First-principles data

r2SCAN+rVV10 shifted to the HSE06 gap predicts that the barium titanium sulfide Ba3TiS5 (I4/mcm) has a n_∞ of 2.38, an electronic contribution to the dielectric constant of 5.65, an optical constant n at 589 nm of 2.58, a long-wavelength refractive-index anisotropy of 0.045, an optical anisotropy Δn (589 nm) of 0.089 and an energy at which direct absorption first reaches 1 per micrometre of 2.69 eV.
r2SCAN+rVV10 shifted to the HSE06 gap predicts that C13H17NO4 (P-1) has a n_∞ of 1.66, an electronic contribution to the dielectric constant of 2.74, an optical constant n at 589 nm of 1.68, a long-wavelength refractive-index anisotropy of 0.170, an optical anisotropy Δn (589 nm) of 0.187 and an Abbe's number of 35.
r2SCAN+rVV10 shifted to the HSE06 gap predicts that C14H8Mn2N2O10 (P21/c) has a n_∞ of 1.77, an electronic contribution to the dielectric constant of 3.13, an optical constant n at 589 nm of 1.82, a long-wavelength refractive-index anisotropy of 0.260, an optical anisotropy Δn (589 nm) of 0.295 and an energy at which direct absorption first reaches 1 per micrometre of 2.71 eV.
r2SCAN shifted to the HSE06 gap predicts that the barium bismuth plutonium oxide Ba3BiPu2O9 (P-3m1) has a n_∞ of 2.27, an electronic contribution to the dielectric constant of 5.16, an optical constant n at 589 nm of 2.45, a long-wavelength refractive-index anisotropy of 0.013, an optical anisotropy Δn (589 nm) of 0.003 and an energy at which direct absorption first reaches 1 per micrometre of 2.45 eV.
r2SCAN+rVV10 shifted to the HSE06 gap predicts that C10H8O2 (P-1) has a n_∞ of 1.81, an electronic contribution to the dielectric constant of 3.28, an optical constant n at 589 nm of 1.87, a long-wavelength refractive-index anisotropy of 0.350, an optical anisotropy Δn (589 nm) of 0.420 and an Abbe's number of 17.
r2SCAN shifted to the HSE06 gap gives Mg3PN (P4/mbm) a n_∞ of 2.74, an electronic contribution to the dielectric constant of 7.49, an optical constant n at 589 nm of 3.01, a long-wavelength refractive-index anisotropy of 0.025, an optical anisotropy Δn (589 nm) of 0.029 and an energy at which direct absorption first reaches 1 per micrometre of 2.40 eV.
r2SCAN shifted to the HSE06 gap gives MgTi2O2(PO4)2 (Fdd2) a n_∞ of 1.86, an electronic contribution to the dielectric constant of 3.47, an optical constant n at 589 nm of 1.91, a long-wavelength refractive-index anisotropy of 0.128, an optical anisotropy Δn (589 nm) of 0.148 and an Abbe's number of 27.
r2SCAN+rVV10 shifted to the HSE06 gap gives RbLiGeBr4 (P21/m) a n_∞ of 1.92, an electronic contribution to the dielectric constant of 3.69, an optical constant n at 589 nm of 1.99, a long-wavelength refractive-index anisotropy of 0.096, an optical anisotropy Δn (589 nm) of 0.134 and an Abbe's number of 16.
r2SCAN+rVV10 shifted to the HSE06 gap predicts that Pb3Bi2Te2Se4 (R-3m) has a n_∞ of 4.27, an electronic contribution to the dielectric constant of 18.2, an optical constant n at 589 nm of 6.23, a long-wavelength refractive-index anisotropy of 0.116, an optical anisotropy Δn (589 nm) of 0.861 and an energy at which direct absorption first reaches 1 per micrometre of 1.28 eV.
r2SCAN shifted to the HSE06 gap gives the silver titanium sulfide Ag8TiS6 (Pmn21) a n_∞ of 2.87, an electronic contribution to the dielectric constant of 8.25, an optical constant n at 589 nm of 3.48, a long-wavelength refractive-index anisotropy of 0.043, an optical anisotropy Δn (589 nm) of 0.234 and an energy at which direct absorption first reaches 1 per micrometre of 1.77 eV.
r2SCAN+rVV10 shifted to the HSE06 gap predicts that CaPbSn2S4 (P2/m) has a n_∞ of 3.73, an electronic contribution to the dielectric constant of 13.9, an optical constant n at 589 nm of 4.17, a long-wavelength refractive-index anisotropy of 0.123, an optical anisotropy Δn (589 nm) of 0.133 and an energy at which direct absorption first reaches 1 per micrometre of 0.58 eV.
r2SCAN+U+rVV10 shifted to the HSE06 gap gives the rubidium manganese rhodium chloride RbMnRhCl6 (P312) a n_∞ of 1.82, an electronic contribution to the dielectric constant of 3.31, an optical constant n at 589 nm of 1.88, a long-wavelength refractive-index anisotropy of 0.038, an optical anisotropy Δn (589 nm) of 0.051 and an Abbe's number of 19.
r2SCAN shifted to the HSE06 gap gives BaAs2O6 (P63/mcm) a n_∞ of 1.80, an electronic contribution to the dielectric constant of 3.26, an optical constant n at 589 nm of 1.83, a long-wavelength refractive-index anisotropy of 0.015, an optical anisotropy Δn (589 nm) of 0.016 and an Abbe's number of 54.
r2SCAN shifted to the HSE06 gap gives AlSnF5 (Immm) a n_∞ of 1.60, an electronic contribution to the dielectric constant of 2.55, an optical constant n at 589 nm of 1.63, a long-wavelength refractive-index anisotropy of 0.050, an optical anisotropy Δn (589 nm) of 0.063 and an Abbe's number of 29.
r2SCAN+U shifted to the HSE06 gap predicts that the lithium copper iron oxide Li3Cu2FeO6 (C2/m) has a n_∞ of 2.44, an electronic contribution to the dielectric constant of 5.93, an optical constant n at 589 nm of 2.77, a long-wavelength refractive-index anisotropy of 0.199, an optical anisotropy Δn (589 nm) of 0.256 and an energy at which direct absorption first reaches 1 per micrometre of 2.42 eV.
r2SCAN shifted to the HSE06 gap gives the copper tin iridium sulfide CuSnIrS4 (Imma) a n_∞ of 3.09, an electronic contribution to the dielectric constant of 9.54, an optical constant n at 589 nm of 3.64, a long-wavelength refractive-index anisotropy of 0.129, an optical anisotropy Δn (589 nm) of 0.131 and an energy at which direct absorption first reaches 1 per micrometre of 1.91 eV.
r2SCAN+rVV10 shifted to the HSE06 gap gives Ac4N2Se2S (C2/m) a n_∞ of 2.51, an electronic contribution to the dielectric constant of 6.31, an optical constant n at 589 nm of 2.71, a long-wavelength refractive-index anisotropy of 0.083, an optical anisotropy Δn (589 nm) of 0.115 and an energy at which direct absorption first reaches 1 per micrometre of 2.36 eV.
r2SCAN shifted to the HSE06 gap predicts that the thallium silver copper fluoride TlAgCu2F8 (I422) has a n_∞ of 1.76, an electronic contribution to the dielectric constant of 3.09, an optical constant n at 589 nm of 1.87, a long-wavelength refractive-index anisotropy of 0.033, an optical anisotropy Δn (589 nm) of 0.029 and an energy at which direct absorption first reaches 1 per micrometre of 2.61 eV.
r2SCAN+rVV10 shifted to the HSE06 gap predicts that the cesium zinc titanium sulfide Cs2ZnTiS4 (Fddd) has a n_∞ of 2.05, an electronic contribution to the dielectric constant of 4.18, an optical constant n at 589 nm of 2.14, a long-wavelength refractive-index anisotropy of 0.123, an optical anisotropy Δn (589 nm) of 0.152 and an Abbe's number of 15.
r2SCAN+rVV10 shifted to the HSE06 gap gives the rubidium calcium europium antimonide Rb2CaEuSb2 (P-4m2) a n_∞ of 2.29, an electronic contribution to the dielectric constant of 5.24, an optical constant n at 589 nm of 2.61, a long-wavelength refractive-index anisotropy of 0.043, an optical anisotropy Δn (589 nm) of 0.108 and an energy at which direct absorption first reaches 1 per micrometre of 2.00 eV.
r2SCAN+rVV10 shifted to the HSE06 gap predicts that the magnesium neptunium chloride MgNpCl6 (R-3) has a n_∞ of 1.84, an electronic contribution to the dielectric constant of 3.39, an optical constant n at 589 nm of 1.88, a long-wavelength refractive-index anisotropy of 0.010, an optical anisotropy Δn (589 nm) of 0.013 and an Abbe's number of 27.
r2SCAN+rVV10 shifted to the HSE06 gap predicts that the thallium manganese titanium telluride TlMnTiTe3 (P21/m) has a n_∞ of 3.53, an electronic contribution to the dielectric constant of 12.4, an optical constant n at 589 nm of 3.63, a long-wavelength refractive-index anisotropy of 0.360, an optical anisotropy Δn (589 nm) of 0.312 and an energy at which direct absorption first reaches 1 per micrometre of 1.25 eV.
r2SCAN+U+rVV10 shifted to the HSE06 gap predicts that the vanadium rhenium oxide VRe2O9 (Cmc21) has a n_∞ of 2.04, an electronic contribution to the dielectric constant of 4.18, an optical constant n at 589 nm of 2.12, a long-wavelength refractive-index anisotropy of 0.034, an optical anisotropy Δn (589 nm) of 0.028 and an Abbe's number of 17.
r2SCAN+U shifted to the HSE06 gap gives MnSc2TiO6 (P21/c) a n_∞ of 2.22, an electronic contribution to the dielectric constant of 4.91, an optical constant n at 589 nm of 2.32, a long-wavelength refractive-index anisotropy of 0.114, an optical anisotropy Δn (589 nm) of 0.164 and an Abbe's number of 13.